First-principles data

DFT (r2SCAN) gives Co3Ca2Ge5 (C2/c, #15) a maximum local magnetic moment of 1.03 μB, a magnetisation μ0M of 0.00 T, an absolute value of the spin polarization at EF of 0.0 % and a ferromagnetic stabilization energy relative to the lowest competing magnetic order of -1 meV per magnetic atom.

DFT (r2SCAN) gives Cu2RbF7 (P4/nbm, #125) a maximum local magnetic moment of 1.10 μB, a magnetisation μ0M of 0.00 T and a ferromagnetic stabilization energy relative to the lowest competing magnetic order of -262 meV per magnetic atom.

DFT (r2SCAN) gives LiCo3O4 (Pmn21) a maximum local magnetic moment of 2.46 μB, a magnetisation μ0M of 0.00 T, an absolute value of the spin polarization at EF of 0.0 % and a ferromagnetic stabilization energy relative to the lowest competing magnetic order of -104 meV per magnetic atom.

PBE+U predicts that RuFeSr2O6 (C2/m, #12) has a maximum local magnetic moment of 3.81 μB, a magnetisation μ0M of 0.00 T and a ferromagnetic stabilization energy relative to the lowest competing magnetic order of -104 meV per magnetic atom.

DFT (r2SCAN) gives ferric oxide (Fe2O3) (C2/m, #12) a maximum local magnetic moment of 3.73 μB, a magnetisation μ0M of 0.00 T and a ferromagnetic stabilization energy relative to the lowest competing magnetic order of -388.1 meV per magnetic atom. Measurements on Fe2O3 (α, corundum, R-3c) find an ordered moment of 5 μB (for Fe, approximate, neutron diffraction). Measurements on Fe2O3 (γ, Fd-3m) find a saturation magnetisation of 0.5 T (powder, single-domain recording particles).

r2SCAN+U predicts that WSc2O5 (C2/c, #15) has a maximum local magnetic moment of 0.93 μB, a magnetisation μ0M of 0.24 T and a ferromagnetic stabilization energy relative to the lowest competing magnetic order of 1 meV per magnetic atom.

r2SCAN+U+rVV10 gives NbMoBr6 (P-31m) a maximum local magnetic moment of 2.05 μB, a magnetisation μ0M of 0.00 T and a ferromagnetic stabilization energy relative to the lowest competing magnetic order of -9 meV per magnetic atom.

r2SCAN+U gives MnLaCaO4 (I4mm, #107) (remark: the magnetic order is undecided) a maximum local magnetic moment of 3.34 μB, a magnetisation μ0M of 0.52 T, an absolute value of the spin polarization at EF of 100 % and a ferromagnetic stabilization energy relative to the lowest competing magnetic order of 1 meV per magnetic atom.